Compound & Space group & System & Method & Result \\
\hline
RuNi$_{3}$Cu$_{4}$ & Cmm2 & [010], [100] shear strain component = +3.38% & CHGNet 0.3.0 (machine-learned potential) & strain energy 3.521 meV atom⁻¹; shear stress τ 2.816 GPa \\
Ca$_{2}$PtRhSi$_{2}$ & P2$_{1}$/m & (001) biaxial strain, ε = -0.75% & PET-OMat-S (machine-learned potential) & strain energy 0.817 meV atom⁻¹; average in-plane stress (tensile positive) -0.896 GPa \\
Cd$_{4}$HgO$_{5}$ & C2/m & (001) biaxial strain, ε = +2.4% & SevenNet-0 (machine-learned potential) & strain energy 6.136 meV atom⁻¹; average in-plane stress (tensile positive) 2.575 GPa \\
BaPbHf$_{2}$O$_{6}$ & Pmm2 & [001], [010] shear strain component = +4.5% & DFT (r2SCAN) & strain energy 7.006 meV atom⁻¹; shear stress τ 3.475 GPa \\